Calculated properties

Formula & Space group & System & Functional & Remark & Result \\
\hline
orthorhombic Ga4NiY & Cmcm & r2SCAN cell and atomic positions, with b > c > a & DFT (r2SCAN) & - & average Fermi velocity 7.51 ×10⁵ m/s \\
dissociative electron capture by GeF2(OH)2 in the gas phase giving GeF2(OH) + OH⁻ & - & - & B2GP-PLYP-D3(BJ)//ωB97X-D3(BJ) & not checked against measurements & E_th (thermochemical, 0 K) 2.71 eV \\
GaP & - & point defect As_{P}, neutral point defects, number density 1·10²⁰ cm⁻³ & r²SCAN + T-matrix and Boltzmann transport & this method missed its lab check & relative lowering of the 300 K lattice thermal conductivity 36 %; increase in thermal resistivity at 300 K 5.4 m K/kW \\
bare, unpassivated amorphous InGaZnO4 & - & Si atom (bonded to 3 H and N; Si-N 1.74 Å) of intact adsorbed trisilylamine, coverage = 0.86/nm2 & r²SCAN+rVV10 & one small patch, and a learned potential made the glass; at best metastable, as a reacted form is lower & d_min(Si–H) 1.48 angstrom; longest Si–H bond length 1.51 angstrom; Δz above the uppermost heavy atom of the adsorbate-free surface 1.2 angstrom \\
polar orthorhombic (Pca21) ZrO2 with Sb on 6.25% of the cation sites and compensating vacancies on 1.56% of the O sites & - & stress-free, one quasi-random Zr30Sb2O63 cell, uniform polarization reversal through the tetragonal structure & DFT-LDA & not checked against measurements & ΔE between final and initial polarization states, E_final − E_initial, with dopants kept on their original sites 33.7 meV per formula unit; ferroelectric polarization P_s along c, half of the total reversal 2P_s 48.3 μC cm⁻² \\
intermediate in the aqueous oxidation of the Si-Ge bond of SiF3-GeH3 (a cluster model of SiGe) by peracetic acid & - & 3 further explicit waters, etchant at 1 mol/L, multistep oxidation; at this point: adduct & ωB97M-V/SMD//B3LYP-D4 & - & Si–Ge(leaving group) Wiberg bond index 0.85; intrinsic atomic orbital (IAO) charge on the Si center 1.68 e; IAO charge q(Ge) of the leaving atom 0.12 e; WBI of the newly formed Si–O bond 0.50 \\
amorphous SiO2 surface model (OH coverage = 4.1 nm⁻²) & - & band of the O-H stretch of hydrogen-bonded OH bonded to Si (the higher in wavenumber of 2 such; one mode per cell) at the reacting site after the step O-H* + O-Hf(C5H5)(NMe2)2* → (O)2Hf(C5H5)(NMe2)* + HNMe2 (earlier: HfCp(NMe2)3 binds at O-H and loses NMe2 as HNMe2), 1.5 nm² surface cell & DFT (PBEsol) & such values missed their lab check in r2SCAN+rVV10; one small patch, and a learned potential made the glass; the product may have lower forms & harmonic frequency ω 3087 cm⁻¹ \\
freestanding (0001)-oriented film of wurtzite AlN (P63mc, 6 cation layers thick) & - & 2×2 supercell, 4 NH2⁻ adsorbed on the positive surface and as many H⁺ on the negative surface per 33 Å² cell & LDA on r²SCAN+rVV10 geometries & not checked against measurements; unsure, as the film's gap is nearly or fully closed in r2SCAN+rVV10; includes the effect of the field from its faces' net charge & surface excess energy per unit area relative to the parent crystal and gaseous NH3 at 0 K, averaged over both sides 0.624 J m⁻²; energy with respect to bulk wurtzite (P63mc) and gas-phase NH3 at 0 K 108.2 meV per cation; energy of reaction of the pristine film with NH3, per charge pair formed on its faces (negative if exothermic) -3.210 eV \\
gas-phase dissociative ionization e⁻ + Ga(SiMe3)Cl2 → GaCl2⁺ + SiMe3 + 2 e⁻ & - & - & B2GP-PLYP-D3(BJ)//ωB97X-D3(BJ) & not checked against measurements & E_th (thermochemical, 0 K) 11.28 eV \\
zinc-blende BP & F-43m & H on P's site, neutral, H relaxed off the site & DFT (r2SCAN) & - & on-site IFC of H (softest axis) 2.8 eV/Å²; intermediate principal on-site spring constant k_mid of hydrogen 2.8 eV/Å²; on-site IFC of H (stiffest axis) 24.8 eV/Å² \\
gas-phase protolysis Mo(CH2CHCH2)Cp(CO)2 + HCOOH → Mo(CH2CHCH2)(HCOO)(CO)2 + CpH & - & - & ωB97M-V//ωB97X-D3(BJ) & this method missed its lab check on activation energies; part of the path wasn't followed, so the barrier may be higher & Δ‡H at 298 K (singlet PES, referenced to separated reactants) 150.9 kJ mol⁻¹ \\
a free-standing (100) film of 6 cation layers cut from monoclinic (P21/c) ZrO2 & - & with 1 HCl taken up on each face per 28 Å² cell & r²SCAN+rVV10 & not checked against measurements & interlayer relaxation between cation layers 1 and 2 relative to the bulk (numbered from the surface, averaged over both faces) 0.2 %; interlayer relaxation between cation layers 2 and 3 relative to the bulk (numbered from the surface, averaged over both faces) 0.2 %; interlayer relaxation between cation layers 3 and 4 relative to the bulk (numbered from the surface, averaged over both faces) 0.0 % \\
hydrogen-terminated silicon (111) with one hydrogen atom on each outermost silicon atom & - & O atom (bonded to Ru; one of 2 alike) of intact adsorbed RuO4, coverage = 0.87/nm2 & r²SCAN ΔSCF on r²SCAN+rVV10 geometries & not checked against measurements; at best metastable, as a reacted form is lower; a bond of the surface opens & initial-state term of ΔE_B(O 1s) relative to O attached to Ru in RuO4 gas -1.05 eV \\
electron-impact fragmentation of HfI4 gas into the cation HfI3⁺ and the atomic anion I⁻ & - & - & B2GP-PLYP-D3(BJ)//ωB97X-D3(BJ) & not checked against measurements & E_th (thermochemical, 0 K) 8.15 eV \\
isolated neutral N–Pd diatomic system & - & b = 0 trajectory on the lowest electronic state found, as a function of relative translational energy & scalar-relativistic LDA & not checked against measurements & minimum approach distance at an energy of 1000 eV 0.4299 angstrom; minimum approach distance at an energy of 3000 eV 0.2789 angstrom \\
3C-SiC & F-43m & O_{C}-V_{C}, lowest-energy configuration for each charge state & DFT (r2SCAN) & not checked against measurements & Ω_rel for q = +1 with E_F at the valence-band maximum -2.2 Å³; relaxation volume ΔV_rel of the +1 charge state, Fermi energy at the conduction band edge -2.6 Å³; lower bound over defect orientations of the formation energy change per unit tensile biaxial strain in the (001) plane, charge +1, Fermi level at VBM 2 meV/%; biaxial strain coefficient of the defect formation energy ((001) plane, tensile positive), highest value over all orientations, charge state +1, Fermi energy at the valence-band edge 61 meV/%; dE_f/dε for uniaxial stress ∥ [110] (ε > 0 in tension, q = +1, E_F = E_VBM, min. over orientations) -111 meV/%; maximum strain derivative of the defect formation energy over orientations, uniaxial tension along [110], charge state +1, Fermi level at the VBM 176 meV/% \\